The band of the O-H stretch of hydrogen-bonded OH bonded to Si (the lower in wavenumber of 2 such; one mode per cell) at the reacting site before the step O-H* + SiMe3(OMe) → O-SiMe2(OMe)* + CH4 on a-SiO2 with 4.1 surface OH sites per nm² (1.5 nm² cell) was studied in r²SCAN+rVV10 (remark: not checked against measurements; one small patch, and a learned potential made the glass), where its IIR per cell (E ⊥ surface) equals 30 km/mol. the aqueous reaction H10F2N4Si4 (SMILES F[Si]1(F)N[SiH2]N[SiH2]N[SiH2]N1) + H2O → SiF2(OH)(NHSiH2NHSiH2NHSiH2NH2) (undissociated molecules at 1 mol/L in pure water, no explicit solvent) was studied in LC-ωPBE-D3(BJ)/SMD//B3LYP-D4 (remark: checked against only a few measurements), where its Gibbs free energy change for the reaction at 25 °C equals -18.3 kJ/mol. Al(iPr-amd)Cl adsorbed on Al/Cu-terminated θ-CuAl2(101) (iPr-amd: N,N'-diisopropylacetamidinate) was studied in rev-vdW-DF2, where its maximum C-N bond length within the adsorbate equals 1.51 Å and its intra-adsorbate Al–Cl bond length equals 2.14 Å. Within PBE0-D3(BJ)//ωB97X-D3(BJ), the gas-phase dissociative electron attachment e⁻ + BMe2(hfac) → BMe2⁻ + hfac (hfac: hexafluoroacetylacetonato) (remark: not checked against measurements) is found to have a thermochemical onset at 0 K of 5.63 eV. Within HSE06 on r²SCAN geometries, an O atom (bonded to 2 In and 1 Ga at 1.80 to 2.17 Å) in amorphous InGaO_x (In/Ga = 1/1) (defect-free, quenched sample 5) (remark: such values missed their lab check; a learned potential made the glass) is found to have a ¹⁷O QCC (C_Q) of 4.59 MHz. Within PBE0-D3(BJ)//ωB97X-D3(BJ), the gas-phase dissociative electron attachment e⁻ + WCl5(NHtBu) → WCl4(NHtBu) + Cl⁻ (remark: not checked against measurements) is found to have a thermochemical onset at 0 K of -1.51 eV. Within HSE06 hybrid DFT, a substitutional S atom in diamond (carbon) (charge -1, spin 1/2, about C2v symmetry, nucleus: S with 4 C at 1.71 to 1.80 Å, part of the defect and with the most spin) (remark: probably depends on the cell's size; the isotropic part lacks core polarization) is found to have a sulfur-33 hyperfine interaction principal value closest to zero of -4.78 MHz, an intermediate-magnitude principal value of the ³³S hyperfine tensor of -5.47 MHz and a sulfur-33 hyperfine interaction principal value of greatest magnitude of 71.4 MHz. A periodically ordered alloy containing 1 Li_Cu per 16 Cu lattice sites in Cu (copper) in Fm-3m (neutral Cu15Li cell of symmetry Im-3m, in tension along [110], other stresses relaxed) was studied in r2SCAN meta-GGA (remark: not checked against measurements; earlier instabilities weren't tested), where its tensile σ_ideal (first true-stress peak) equals 5.05 GPa, its critical engineering strain εc at peak tensile stress equals 7.5 % and its ideal tensile strength change (σ_alloy − σ_host)/σ_host equals -7.1 %. Within r2SCAN meta-GGA, one impact of a neutral 25 eV Kr atom on monoclinic HfO2(-111) after fluorination to a coverage of 18.3 F/nm² (incident along the normal, on a line that passes 1.14 Å from F 1.0 Å above the top and 1.30 Å from Hf 0.5 Å below the top, slab at 0 K) (remark: not checked against measurements; one trajectory, not a mean; too near zero to tell its sign) is found to have a lasting change in total energy on going from the undisturbed target and free incident particle to the relaxed target plus any departed particles at rest of 0.00 eV. Within r²SCAN+rVV10, the band of the bend of CH bonded to two C and two Mo (mixed with the C-C stretch of CH bonded to two C and two Mo; the 3rd highest in wavenumber of 7 such; 2 modes per cell) at the reacting site before the step C5H5* → C5H4* + H* (earlier: Cp is adsorbed alone) on bare Mo(110) (1.1 nm² cell) (remark: not checked against measurements) is found to have an IIR per cell (E ⊥ surface) of 0.2 km/mol. Within HISS, a Ge3≡Ge• dangling bond near the HfO2/Ge(001) interface (0.7 Å into the Ge from interface 2, the lower (001) face of Ge against HfO2, total charge 0, reaction: Ge-H + HF → Ge-F + H2) (remark: one path at one site in one model; an end point may not be fully relaxed; more than one step, with one saddle converged; HSE06 and r2SCAN have different tops; not checked against measurements) is found to have a reverse activation energy of 0.73 eV. Within RPBE//rev-vdW-DF2, the dissociation of SiI3N(C(CH3)(NCH3))(CH3)* into Me-amd* and SiI3* on Co/Si-terminated CoSi2(110) (Me-amd: N,N'-dimethylacetamidinate) (remark: not checked against measurements; a lower, chelated state may have been missed) is found to have a ΔEr (each adsorbed species calculated separately) of -2.48 eV. the aqueous cleavage of the Ti-N bond of Ti(OOH)(OH)2-NHTi(OH)3 (a cluster model of titanium nitride in peroxide) by HO2⁻ (keeping its O-O bond) (3 further explicit waters, etchant at 1 mol/L, a path on which the metal first binds the new group) was studied in LC-ωPBE-D3(BJ)/SMD//B3LYP-D4 (remark: this method missed its lab check; includes the metal's uptake of water; the metal may hold too few waters; forms with a further bridge, which can be much lower, were left out), where its G(reactant complex) − G(separated reactants) at 25 °C equals -47.0 kJ/mol, its G(first intermediate) − G(separated reactants) at 25 °C (intermediate with the bond intact and a new non-water group on the metal) equals -38.7 kJ/mol, its Gibbs free energy change from the isolated reactants to the second transition state (hydrogen transfer) at 25 °C equals -33.4 kJ/mol, its Gibbs free energy of the second intermediate (bond intact, new non-water ligand on the metal) relative to the separated reactants at 25 °C equals -67.8 kJ/mol, its free energy of intermediate 3 with respect to the isolated reactants at 25 °C (bond not yet cleaved, metal bearing a new group other than water) equals -55.4 kJ/mol and its ΔG‡ for H transfer via TS3 measured from the separated reactants at 25 °C equals -55.9 kJ/mol. Within r2SCAN meta-GGA, RuSi (ruthenium monosilicide) in Pm-3m (in shear on (112) along [11-1], other stresses relaxed) (remark: past the first instability in r2SCAN) is found to have a minimum Ru–Si distance at maximum stress among atoms that are neighbors in the unstrained crystal of 2.44 Å, a maximum Ru–Si bond length at peak stress (bonds as defined in the unstrained crystal) of 2.99 Å, a shortest Ru–Ru bond length at peak stress among bonds present in the unstrained crystal of 2.84 Å, a maximum Ru-Ru distance at maximum stress among pairs that are neighbors at zero strain of 3.08 Å, a shortest Si–Si bond length at peak stress among bonds present in the unstrained crystal of 2.84 Å and a maximum Si-Si distance at maximum stress among pairs that are neighbors at zero strain of 3.08 Å. Vacancy-mediated migration of Ti in Ni2Si (dinickel silicide) in Pnma (on Ni's site, paired with a vacancy of Ni, axes b < a < c) was studied in r2SCAN meta-GGA (remark: not checked against measurements; activation energies built on it missed their lab check), where its Em along [010] equals 1.70 eV, its upper bound on the migration barrier within the (100) plane equals 1.93 eV, its upper limit on the migration energy for diffusion in all three dimensions equals 1.95 eV and its highest transition-state energy among the impurity hops, referenced to the ground-state impurity–vacancy complex equals 1.19 eV. Within r2SCAN meta-GGA, a C atom occupying an O lattice site in A-type lanthana (net spin 2 μB at charge +2 and 1 μB at charge +1) (remark: one charge is never the lowest (negative U); the host also self-traps holes; such values missed their lab check) is found to have an emission bandwidth at 0 K for hole capture by a center of charge +1 of 0.44 eV. Within r2SCAN meta-GGA, a Mn atom occupying a B lattice site in Al7BN8 in Cm (an ordered alloy) is found to have a d_min(Mn–N), q = 0 of 1.93 Å, a Mn dopant offset from the lattice site at q = 0 of 0.12 Å, a d_min(Mn–N), q = -1 of 2.07 Å and a Mn dopant offset from the lattice site at q = -1 of 0.09 Å. Within rev-vdW-DF2, Mg on S's site in free-standing monolayer 2H-WS2 (remark: a lower bound, as the guest's own compounds aren't counted; not checked against measurements) is found to have an E^f[D^0] at the W-rich limit, with hcp Mg as the Mg reservoir of 2.17 eV and an E^f[D^0] at the S-rich limit, with hcp Mg as the Mg reservoir of 3.41 eV. Vacancy-mediated migration of Sc in RuTi in Pm-3m (starting from Sc on Ru's site and a vacancy of Ru, whose lowest pair has Sc moved to Ti's site, rich limits set by the pure elements or spontaneous vacancies, ignoring other compounds) was studied in RPBE on r²SCAN geometries (remark: the same calculation in r2SCAN missed its lab check; a structure wasn't relaxed in its final electronic state; may not be converged with the cell's size; an upper bound; diffusion in real samples may be far faster), where its Ea for diffusion, equilibrium cv, Ru-rich equals 6.08 eV and its Ea for diffusion, equilibrium cv, Ti-rich equals 4.60 eV. The reaction Co(C5H5)(CO)* → Co(C5H5)* + CO* (further dissociation; following CoCp(CO)2 → Co(C5H5)(CO)* + CO*; the grafted Co is bonded to three Pt of the surface) on clean (111) surface of Pt (1.07 nm² cell) was studied in r²SCAN+rVV10 (remark: not checked against measurements; its electronic state is in doubt), where its activation barrier from the start of the path equals 0.27 eV and its reverse activation energy equals 0.59 eV. the reactant complex of the gas-phase protolysis Zr(OH)2F2 + H2O → Zr(OH)3F + HF (singlet) was studied in ωB97X-D3(BJ), where its Zr–F separation for the bond that undergoes scission in the reaction equals 1.94 Å, its MBO(Zr–F) for the bond broken during the reaction equals 0.82, its H–O separation for the bond that undergoes scission in the reaction equals 0.97 Å, its MBO(H–O) for the bond broken during the reaction equals 0.96, its Zr-O internuclear distance for the bond formed in going from reactants to products equals 2.40 Å and its Zr–O Mayer BO (bond made in the reaction) equals 0.28. A surface Cl atom (bonded to Si of the adsorbate; 1.7 Å above the adsorbate-free surface's top heavy atom) beside reacted SiH2 (turned into ClH2Si (with Cl from the slab, on Si)) on silicon (100) surface in the 2×1 reconstruction with one chlorine atom bonded to each dimer atom (coverage 0.85 per nm²) was studied in HSE06 ΔSCF on r²SCAN+rVV10 geometries (remark: its lab check passed, but had no case like this; other products may be lower), where its BE(Cl 2p3/2) relative to E_vac of the surface prior to adsorption (single-line experimental calibration) equals 204.80 eV. An O atom (bonded to C, and to Ru of the surface; one of 3 alike) of intact adsorbed Cr(CO)6 on clean (0001) surface of ruthenium (coverage 0.99 per nm²) was studied in PBEsol ΔSCF on r²SCAN+rVV10 geometries (remark: not checked against measurements; at best metastable, as a reacted form is lower), where its O 1s binding energy shift relative to O bonded to C in gas-phase Cr(CO)6 (work function of the adsorbate-free surface added) equals -3.75 eV. One impact of a neutral 35 eV Ar atom on pristine Si0.5Ge0.5(100) in the p(2×2) asymmetric-dimer configuration (incident along the normal, aimed at a point 0.1 Å from the highest Si atom, on a line that passes 0.10 Å from Si 0.9 Å below the top and 1.97 Å from Ge 3.1 Å below the top, slab at 0 K, depths below the host's highest atom, negative above it) was studied in r²SCAN molecular dynamics (remark: one trajectory, not a mean), where its PE gain (t = 38.6 fs) equals 11.09 eV, its PE gain (t = 62.6 fs) equals 11.68 eV, its PE gain (t = 111.4 fs) equals 21.65 eV, its PE gain (t = 156.4 fs) equals 24.07 eV, its PE gain (t = 204.4 fs) equals 21.34 eV and its PE gain (t = 246.4 fs) equals 19.84 eV.